crystal & space group & system & method & remark & result \\
\hline
SiO2 & P6222 & +2.4% biaxial strain in the (10-10) plane, other dimensions held & DFT (PBEsol) & - & total energy per atom referenced to zero strain 14.40 meV/atom; mean in-plane stress σ∥ (positive = tensile) 7.053 GPa \\
FeB & Pnma & +2% biaxial strain in the (010) plane, other dimensions held & PET-OMat-S (machine-learned potential) & - & total energy per atom referenced to zero strain 10.11 meV/atom; mean in-plane stress σ∥ (positive = tensile) 9.659 GPa \\
1T-HfSe2 & - & biaxial ε∥ = -0.75%, (0001) plane & r2SCAN+rVV10 & - & total energy per atom referenced to zero strain 1.426 meV/atom; mean in-plane stress σ∥ (positive = tensile) -1.156 GPa \\
SnGe & P63mc & -1.6% uniaxial strain along [11-20] & PET-OMat-S (machine-learned potential) & - & total energy per atom referenced to zero strain 1.806 meV/atom; stress along the uniaxial loading direction (positive for tension) -1.184 GPa \\
h-BN & P63/mmc & -0.8% uniaxial strain along [0001] & DFT-LDA & - & total energy per atom referenced to zero strain 0.200 meV/atom; stress along the uniaxial loading direction (positive for tension) -0.271 GPa \\
HfN7Ti4V2 & R3m, #160 & biaxial ε∥ = -2.25%, (0001) plane & PET-OMat-S (machine-learned potential) & - & total energy per atom referenced to zero strain 13.91 meV/atom; mean in-plane stress σ∥ (positive = tensile) -10.32 GPa \\
MgInAlO4 & R3m & +1.5% uniaxial strain along [0001] & SevenNet-l3i5 (machine-learned potential) & - & total energy per atom referenced to zero strain 1.462 meV/atom; stress along the uniaxial loading direction (positive for tension) 2.730 GPa \\
SZn & P6_3mc, #186 & biaxial ε∥ = -0.8%, (0001) plane & PET-MAD-S 1.6 (machine-learned potential) & - & total energy per atom referenced to zero strain 1.225 meV/atom; mean in-plane stress σ∥ (positive = tensile) -1.264 GPa \\
HfO2 & P4_2/nmc, #137 & +2% (001) biaxial strain, out-of-plane dimension fixed & DFT (PBE) & - & total energy per atom referenced to zero strain 15.34 meV/atom; mean in-plane stress σ∥ (positive = tensile) 10.91 GPa \\
Bi2Sb2Se3Te3 & R3m, #160 & +1% axial strain in the [1-100] direction & SevenNet-l3i5+D3(BJ) (machine-learned potential) & - & total energy per atom referenced to zero strain 0.335 meV/atom; stress along the uniaxial loading direction (positive for tension) 0.366 GPa \\
Co6Ge6Zr & P6/mmm, #191 & biaxial ε∥ = -1.6%, (11-20) plane & PET-OMAD-S (machine-learned potential) & - & total energy per atom referenced to zero strain 8.332 meV/atom; mean in-plane stress σ∥ (positive = tensile) -6.725 GPa \\
NiPt2Si4Ti & Pm, #6 & biaxial ε∥ = +2.4%, (010) plane & PET-OMat-S (machine-learned potential) & - & total energy per atom referenced to zero strain 6.295 meV/atom; mean in-plane stress σ∥ (positive = tensile) 2.888 GPa \\
GaAlO3 & R32 & -3.6% biaxial strain in the (11-20) plane & MACE-MPA-0 (machine-learned potential) & - & total energy per atom referenced to zero strain 33.36 meV/atom; mean in-plane stress σ∥ (positive = tensile) -16.76 GPa \\
AsIn4P3 & R3m, #160 & biaxial ε∥ = +2%, (0001) plane & PBE+D3(BJ) & - & total energy per atom referenced to zero strain 8.193 meV/atom; mean in-plane stress σ∥ (positive = tensile) 2.391 GPa \\
Ge3Si5 & P3m1, #156 & shear strain of +5.4% between the [1-100] and [11-20] directions & DFT (PBE) & - & total energy per atom referenced to zero strain 11.32 meV/atom; shear stress σs 3.052 GPa \\
In2Ga3AlSb6 & P3m1 & +1% biaxial strain in the (0001) plane & rev-vdW-DF2 & - & total energy per atom referenced to zero strain 1.810 meV/atom; mean in-plane stress σ∥ (positive = tensile) 0.948 GPa \\
GeO8Si3 & C2/m, #12 & +2.25% (010) biaxial strain, out-of-plane dimension fixed & PET-MAD-S 1.6 (machine-learned potential) & - & total energy per atom referenced to zero strain 13.63 meV/atom; mean in-plane stress σ∥ (positive = tensile) 10.98 GPa \\
wurtzite CdSe & P6_3mc, #186 & +1.5% (0001) biaxial strain, out-of-plane dimension fixed & DFT (PBE) & - & total energy per atom referenced to zero strain 4.202 meV/atom; mean in-plane stress σ∥ (positive = tensile) 1.449 GPa \\
O4ScTa & Cmmm, #65 & biaxial ε∥ = +1.6%, (001) plane & DFT (PBEsol) & doubtful & total energy per atom referenced to zero strain 6.104 meV/atom \\
InGaN2 & R3m & -3.6% biaxial strain in the (0001) plane & PET-MAD-S 1.6 (machine-learned potential) & - & total energy per atom referenced to zero strain 38.65 meV/atom; mean in-plane stress σ∥ (positive = tensile) -13.42 GPa \\
As3Ga6NPSb & Cm, #8 & +1% (010) biaxial strain, out-of-plane dimension fixed & MACE-MPA-0 (machine-learned potential) & - & total energy per atom referenced to zero strain 2.115 meV/atom; mean in-plane stress σ∥ (positive = tensile) 1.507 GPa \\
Hf3O8Zr & Amm2, #38 & biaxial ε∥ = -0.75%, (010) plane & DFT (PBEsol) & - & total energy per atom referenced to zero strain 1.383 meV/atom; mean in-plane stress σ∥ (positive = tensile) -2.420 GPa \\
Al4MnTe8Zn & C2, #5 & biaxial ε∥ = +0.5%, (001) plane & MACE-MPA-0 (machine-learned potential) & - & total energy per atom referenced to zero strain 0.272 meV/atom; mean in-plane stress σ∥ (positive = tensile) 0.271 GPa \\
B8MoW3 & P3m1, #156 & -0.8% axial strain in the [0001] direction & MACE-MPA-0 (machine-learned potential) & - & total energy per atom referenced to zero strain 0.922 meV/atom; stress along the uniaxial loading direction (positive for tension) -3.999 GPa \\